Calculated properties

Q: What does optB88-vdW//rev-vdW-DF2 give for the bond-breaking step H2O* → OH* + H* on fluorine-precovered iridium (211), 14.6 F nm⁻² (1.09 nm² surface supercell) (remark: the same calculation in rev-vdW-DF2 missed its lab check on clean surfaces' barriers; the layer rearranges into a lower form than its reference; the layer rearranges into a higher form than its reference, and a lower one may exist; the layer has a lower arrangement that the search missed; the barrier may be too high, as the path starts above the reactants' lowest state)?
A: The reverse activation barrier from the separately adsorbed products is 0.81 eV.

Q: What does optB88-vdW//rev-vdW-DF2 give for SiH2Cl2* → SiHCl2* + H* on the Si-terminated tetragonal WSi2(112) surface with 4.8 CH3/nm² preadsorbed (1.24 nm² surface supercell) (remark: the same calculation in rev-vdW-DF2 missed its lab check on clean surfaces' barriers; the surface itself rearranges; the layer rearranges into a higher form than its reference, and a lower one may exist; the saddle is mainly another motion than the bond's breaking)?
A: The reverse activation barrier from the separately adsorbed products is 1.23 eV.

Task: estimate the RPBE//rev-vdW-DF2 result for the reaction SiH3CH3* → CH3* + SiH3* on Co/Si-terminated CoSi(100) precovered with 1.9 (EtCp) per nm² (1.56 nm² surface supercell).
Answer: reverse activation barrier from the separately adsorbed products 1.03 eV and TS energy vs. gas-phase reactant 0.73 eV

Task: estimate the optB88-vdW//rev-vdW-DF2 result for Si2H6(ads) → 2 SiH3(ads) on Ru(0001) with 5.9 preadsorbed Cl atoms per nm² (1.02 nm² surface supercell) (remark: the same calculation in rev-vdW-DF2 missed its lab check on clean surfaces' barriers; the barrier may be too low, as DFT didn't follow the whole path).
Answer: reverse activation barrier from the separately adsorbed products 1.25 eV and TS energy vs. gas-phase reactant -2.11 eV

Task: estimate the RPBE//rev-vdW-DF2 result for the reaction Si3H8* + I* → SiH3SiH2SiH2* + HI* on Si-terminated TaSi2(10-12) precovered with 6.5 I per nm² (1.53 nm² surface supercell) (remark: the surface itself rearranges; an adsorbed state may be short-lived; the barrier may be too high, as the path starts above the reactants' lowest state; the layer rearranges into a higher form than its reference, and a lower one may exist; the search may have missed a lower arrangement of the layer; a lower path, on which other bonds change too, may exist).
Answer: reverse activation barrier from the separately adsorbed products 1.92 eV

Q: What does r2SCAN+rVV10//rev-vdW-DF2 give for the splitting of surface-bound NH3 into surface-bound NH2 and H on the molybdenum (321) surface already carrying 2.4 cyclopentadienyl ligands per square nanometer (1.67 nm² surface supercell) (remark: the same calculation in rev-vdW-DF2 missed its lab check on clean surfaces' barriers; the layer rearranges into a lower form than its reference; the layer has a lower arrangement that the search missed)?
A: The reverse activation barrier from the separately adsorbed products is 2.26 eV.

Q: What does rev-vdW-DF2 give for the reaction SiH3Cl* → SiH2Cl* + H* on Ni/Si-terminated NiSi(111) precovered with 1.9 Me-amd per nm² (1.54 nm² cell, Me-amd: N,N'-dimethylacetamidinate) (remark: this method missed its lab check on clean surfaces' barriers; the layer rearranges into a higher form than its reference, and a lower one may exist; the search may have missed a lower arrangement of the layer; the barrier may be too low, as DFT didn't follow the whole path; getting through the layer probably has a higher barrier)?
A: The reverse activation barrier from the separately adsorbed products is 1.20 eV and the TS energy vs. gas-phase reactant is -0.35 eV.

Q: What does RPBE//rev-vdW-DF2 give for the reaction Si3H8* → SiH3SiH2* + SiH3* on Si-terminated tetragonal MoSi2(112) precovered with 2.4 (CH3)3CN per nm² (1.65 nm² cell) (remark: the barrier may be too high, as the path starts above the reactants' lowest state; the layer rearranges into a higher form than its reference, and a lower one may exist; only an estimate, as no saddle converged)?
A: The reverse activation barrier from the separately adsorbed products is 1.80 eV and the TS energy vs. gas-phase reactant is 2.50 eV.